BaAg2BiAs (space group P4/nmm) was studied in r2SCAN meta-GGA, where its calculated band gap equals 0.00 eV.

Within mBEEF, SrMnIrP2 (space group I-4m2) is found to have a density of states within about 0.2 eV of the Fermi level of 0.517 states/eV per atom.

Within mBEEF, a neutral vacancy on the Ni sublattice in V2Ir9Ni (space group P4/mmm) (supercell of 48 atoms) is found to have a density of states within about 0.4 eV of the Fermi level of 0.849 states/eV per atom.

Mn incorporated on the In sublattice in InN (6.25% Mn-doped) was studied in PBEsol+DMFT, where its largest lasting moment of a d shell in the paramagnet equals 3.825 μB and its largest instantaneous moment of a d shell equals 3.951 μB.

Within DFT (PBEsol), the (101) surface plane of Nb4CoAs (space group P4/mcc) (d_slab = 7.8 Å) is found to have a work function of 4.16 eV.

Within HSE06 hybrid DFT, a (100) film of TiNb2Ga2 (about 14 Å thick (on the ordered crystal's own axes), with Ge for the outermost Ga) is found to have a density of states within about 0.2 eV of the Fermi level of 0.427 states/eV per atom, a spin polarisation near the Fermi level of -1.14 % and a largest spin moment on one atom of 0.785 μB.

Within PET-OMAD-S (machine-learned potential), Rh3BSn (space group I4/mcm) is found to have a bulk modulus of 210 GPa.

RuB (space group I41md) was studied in DFT (PBEsol), where its volume equals 10.0 Å³/atom.

Zr3Au3Cu2 (space group P-62m) was studied in DFT (PBEsol), where its elastic constant C33 equals 162.7 GPa, its elastic constant C44 equals 60.32 GPa, its Poisson's ratio (Hill average) equals 0.353, its longitudinal speed of sound in a polycrystal equals 4.264 km/s, its transverse speed of sound in a polycrystal equals 2.034 km/s and its elastic Debye temperature equals 262.1 K.

Neutral As on the P site (site 2 of 4) in In5GaP4As2 (space group P3m1) (supercell size: 36 atoms, reference: pure elements) was studied in MS0 (remark: doubtful: it includes the strain energy of another functional's geometry), where its formation energy equals 0.03 eV.

Within HSE06 hybrid DFT, the (001) surface plane of AgAl (space group Fd-3m) (d_slab = 10.0 Å) is found to have a work function of 4.35 eV.

The (010) surface plane of Mn3Fe2Co (space group Cmm2) (d_slab = 5.9 Å) was studied in DFT (PBEsol) (remark: doubtful), where its density of states within about 0.2 eV of the Fermi level equals 1.245 states/eV per atom, its spin polarisation near the Fermi level equals -2.34 % and its largest spin moment on one atom equals 2.803 μB.

The (100) surface of SrAuZn2Sn (space group I4mm) (6.7 Å film) was studied in HSE06 hybrid DFT, where its work function equals 3.76 eV.

Ga2SSe2 (space group Cm) was studied in DFT-LDA, where its mean electron effective mass equals 0.15 m_e.

Ba4Sc2TaSnO12 (space group I4/mmm) was studied in SevenNet-l3i5 (machine-learned potential), where its bulk modulus equals 131 GPa.

Within HSE06 hybrid DFT, a neutral vacancy on the O sublattice in BaRhBiO6 (space group P312) (supercell of 27 atoms) (remark: doubtful) is found to have a calculated widest gap near the Fermi level of 0.797 eV.

Within vdW-DF2, a neutral Mg-on-Cu antisite (14-fold site) in Mg5RhCu4 (space group P4/mmm) (40-atom cell, from the pure elements) (remark: doubtful: it includes the strain energy of another functional's geometry) is found to have a formation energy of 0.92 eV.

Within vdW-DF3-opt1, a sheet of Sb6S3Se2Te4 (space group Cm) (number of layers: 1) (remark: doubtful) is found to have an electron affinity of 4.61 eV.

Within r2SCAN+D3(BJ), 1T-TaS2 (space group P-3m1) is found to have a lattice constant a of 3.363 Å and a lattice constant c of 5.924 Å. When TaS2 (P-3m1) is measured, a = 3.36, c = 5.9 Å (1T, 298 K, powder X-ray diffraction).

The (001) surface of TiTe (space group Pnma) (10.0 Å film) was studied in HSE06 hybrid DFT (remark: doubtful: it includes the strain energy of another functional's geometry), where its surface energy equals 0.78 J/m2.

Au incorporated on the Ni sublattice in CoNi (space group P-6m2) (8.33% Au-doped) was studied in DFT (PBEsol), where its density of states within about 0.4 eV of the Fermi level equals 1.100 states/eV per atom, its spin polarisation near the Fermi level equals -70.78 %, its net spin moment of the cell equals 28.17 μB and its largest spin moment on one atom equals 1.788 μB.

Within r2SCAN meta-GGA, the (10-10) surface plane of RuCuZn2 (space group R-3m) (d_slab = 7.7 Å) is found to have a mean distance to the nearest neighbour of 2.518 Å, a distance between the film's outermost nuclei of 6.965 Å and a shortest distance between two atoms of 2.442 Å.

Within r2SCAN meta-GGA, neutral Pb on the S site in ordered PbS0.4Se0.6 (space group C2/m) (supercell size: 30 atoms, reference: pure elements) is found to have a formation energy of 3.37 eV.

Within DFT-LDA, Sc2ZrO (space group Cmmm) (remark: doubtful: it includes the strain energy of another functional's geometry) is found to have a formation energy of -1.68 eV/atom.

The (11-20) surface plane of FeCo3 (space group R-3m) (d_slab = 6.2 Å) was studied in HISS, where its density of states within about 0.2 eV of the Fermi level equals 0.143 states/eV per atom, its spin polarisation near the Fermi level equals 52.18 % and its largest spin moment on one atom equals 3.382 μB.

Within HSE06 hybrid DFT, the (100) surface plane of LaRhNiSi2 (space group P4/nmm) (d_slab = 6.1 Å) is found to have a calculated band gap of 0.00 eV.

Within DFT (PBEsol), the (101) surface plane of Cu2SiSe4 (space group I-42m) (d_slab = 9.5 Å) is found to have a density of states within about 0.2 eV of the Fermi level of 0.676 states/eV per atom.

Within r2SCAN meta-GGA, the (10-11) surface plane of Fe2CoNi2 (space group R-3m) (d_slab = 8.6 Å) is found to have a net magnetic moment of 1.82 μB/atom.

Within DFT (PBEsol), the (110) surface plane of ordered NbW0.5Mo0.5 (space group P4/mmm) (d_slab = 9.0 Å) is found to have a calculated band gap of 0.00 eV.

P incorporated on the N sublattice in Hf2ZrAgN (space group P2/m) (1 of 6 replaced) was studied in r2SCAN+SOC, where its density of states within about 0.4 eV of the Fermi level equals 0.556 states/eV per atom.

Within r2SCAN meta-GGA, Ta2Nb2Cr3 (space group P3m1) is found to have a density of 10.85 g/cm³, a mean distance to the nearest neighbour of 2.588 Å, a lattice constant a of 4.878 Å, a lattice constant c of 5.225 Å, a mean distance from Ta to its 14 nearest neighbours of 2.934 Å and a mean distance from Nb to its 14 nearest neighbours of 2.937 Å.

Sc4InGeC2 (space group P-6m2) was studied in DFT-LDA, where its calculated band gap equals 0.00 eV.